Computed values

r²SCAN predicts that Ti₂BN (space group Cmcm, No. 63) has a thermal pressure coefficient at 300 K (r2SCAN) of 4.24 MPa/K.

r²SCAN predicts that Zr₅CuSb₃ (space group P6₃/mcm, No. 193) has an atomic volume of 20.8 Å³/atom.

HSE gives TaNb₃B₄O₁₆ (space group P4̄m2, No. 115) a theoretical energy gap of 4.39 eV.

r2SCAN+rVV10 predicts that ordered CdTe₀.₅Se₀.₅ (space group P4̄m2, No. 115) has a net magnetic moment μ of 0.00 Bohr magnetons per atom.

r²SCAN predicts that Ba3SnO3Te (space group P63mc) has a formation enthalpy of -2.30 eV per atom.

r²SCAN gives LiIr (space group P63/mmc) an intrinsic resistivity at 300 K of 10.7 μΩ cm.

r²SCAN gives LiLuAl2 (space group Fm-3m) a formation enthalpy of -0.23 eV per atom.

r2SCAN+rVV10 gives RbTl₂BSe₃ (space group P2₁/c, No. 14) a theoretical density of 6.15 g cm⁻³ and a cohesive energy per atom of 3.47 eV per atom.

r²SCAN predicts that CaRuH3 (space group Pm-3m) has a net magnetic moment μ of 0.00 Bohr magnetons per atom.

GGA-PBEsol predicts that MgNi₂P₂ (space group I4/mmm, No. 139) has a phonon-limited electrical resistivity at 300 K in the lowest-resistivity direction of 10.98 μΩ cm, a ratio of the largest to the smallest principal resistivity of 1.83, a phonon-limited electrical resistivity at 77 K from the Ziman formula of 2.28 μΩ cm, a phonon-limited temperature coefficient of resistivity α (300 K) of 0.38 % per K, a Drude scattering time τ at 300 K of 12.2 fs and a ħω_p (PBEsol) of 5.06 eV.

rev-vdW-DF2 predicts that Bi₂S₂IBr (space group Pmc2₁, No. 26) has an atomic volume of 29.1 Å³/atom.

r²SCAN gives Zr₃Ni (space group Cmcm, No. 63) a formation enthalpy of -0.22 eV per atom.

r²SCAN gives Pd3In7 (space group Im-3m) a hyperbolic bandwidth of 0.00 eV, a chroma in the L*a*b* color space of 2, a CIE 1976 lightness (L*) of 86, a CIE a* of 0.00, a CIELAB yellow-blue coordinate b* of -2 and a lowest plasma energy Ep over electric-field directions of 4.91 eV.

a learned potential, harmonic, on a structure that the potential relaxed and DFT didn't gives BaVO₃F (space group Pnma, No. 62) a lowest Γ-point optical phonon frequency from a machine-learned potential (negative if imaginary) of 37 cm-1, a highest Γ-point phonon frequency without LO-TO splitting (machine-learning potential) of 940 cm-1, a lowest cell-doubling zone-boundary phonon frequency (MLIP, imaginary modes shown as negative) of 26 cm-1, a maximum phonon frequency (machine-learning potential) of 979 cm-1, an average phonon frequency from a machine-learning interatomic potential of 343 cm-1 and an upper-to-lower edge frequency ratio of the lowest phonon band gap (machine-learning potential, 1 if no gap) of 1.16.

r²SCAN gives ReIrSi₂ (space group P2₁, No. 4) a net magnetic moment μ of 0.00 Bohr magnetons per atom.

r²SCAN gives Sc2Mo (space group I4/mmm) a theoretical density of 4.92 g cm⁻³, a cohesive energy per atom of 4.35 eV per atom and a density of states at the Fermi energy of 1.364 per eV per atom.

r2SCAN+rVV10, from the optical spectrum predicts that NaCu2S2 (space group P42/m) has a free-carrier plasma energy of 2.20 eV.

r2SCAN+U gives MgMn₂F₆ (space group R3̄, No. 148) a theoretical density of 3.05 g cm⁻³.

a learned potential, quasi-harmonic to first order, on a structure that the potential relaxed and DFT didn't predicts that Zr5CuPb3 (space group P63/mcm) has an orientationally averaged coefficient of linear thermal expansion α at 300 K from a machine-learned interatomic potential of 10.0 10⁻⁶/K, a linear thermal expansivity α averaged over 300–1000 K with a machine-learned force field of 10.2 10⁻⁶/K, a Grüneisen parameter γ at 300 K (MLIP) of 1.83, a MLIP-predicted isochoric thermal pressure coefficient at 300 K of 3.42 MPa/K, a linear thermal expansion coefficient along the a axis at 300 K from a machine-learning potential of 7.7 10⁻⁶/K and a coefficient of thermal expansion in the b direction at 300 K calculated with a machine learning interatomic potential of 7.7 10⁻⁶/K.

optB86b-vdW predicts that orthorhombic BeSiN₂ (space group Pna2₁, No. 33) has a formation enthalpy of -1.37 eV per atom.

HSE gives KNaTeO3 (space group R3) a theoretical energy gap of 5.19 eV.

r2SCAN+rVV10 predicts that chalcopyrite-type ZnSnSb₂ has a theoretical density of 5.72 g cm⁻³, an energy above the lowest-energy combination of other phases of -41 meV/atom and a cohesive energy per atom of 2.77 eV per atom. In the lab, ZnSnSb2 (I-42d) shows a density of 5.752 g/cm³ (chalcopyrite, X-ray).

r²SCAN gives Cu₇Al (space group Fm3̄m, No. 225) an atomic volume of 11.8 Å³/atom.

r²SCAN gives Li₄Ru (space group I4/m, No. 87) a theoretical energy gap of 0.00 eV.

r²SCAN gives Lu4PNCl4 (space group P-3m1) an intrinsic resistivity at 300 K of 48.4 μΩ cm.

rev-vdW-DF2 predicts that Hg2BeI2Br4 (space group C222) has a net magnetic moment μ of 0.00 Bohr magnetons per atom.

vdW-DF-cx gives orthorhombic GeSe a formation enthalpy of -0.23 eV per atom. Experimentally, GeSe (Pnma) has a formation enthalpy of -50.3 kJ/mol (298.15 K).

anisotropic Eliashberg theory in PBEsol gives Na₂CdPb (space group F4̄3m, No. 216) a superconducting transition temperature from anisotropic Eliashberg theory of 0.0 K.

r²SCAN gives TbNi₂CuSi₆ (space group P4/nmm, No. 129) an atomic volume of 14.8 Å³/atom.

DD-RSH-CAM with spin-orbit coupling predicts that NaInSe₂ (space group I4̄2d, No. 122) has a theoretical minimum direct energy gap less the fundamental gap with the dielectric-dependent range-separated hybrid DD-RSH-CAM of 0.00 eV.

r2SCAN+rVV10 gives InTeI (space group Pmmn, No. 59) a lowest optic-mode frequency ω_opt,min of 20 cm-1 and a highest phonon frequency at Γ with the non-analytical term correction of 171 cm-1.

Boltzmann equation in PET-MAD, on a structure that the potential relaxed and DFT didn't gives LaLuS3 (space group Pnma) (temperature: 300) a direction-averaged lattice thermal conductivity at 300 K from the phonon BTE with a machine-learning interatomic potential of 2.09 W/m·K, a lattice thermal conductivity along the most conductive direction at 300 K from the Boltzmann transport equation with a machine-learned potential of 2.40 W/m·K, a κL along the lowest-κ direction at 300 K (MLIP, BTE) of 1.86 W/m·K, a lattice thermal conductivity anisotropy ratio κ_max/κ_min at 300 K (BTE, machine-learned potential) of 1.29, a mean lattice contribution to the thermal conductivity at 300 K with all elements monoisotopic (Boltzmann equation, machine-learnt potential) of 2.09 W/m·K and a MLIP-predicted mean relative line width of the phonon modes at 300 K from the Peierls-Boltzmann equation of 2.2 %.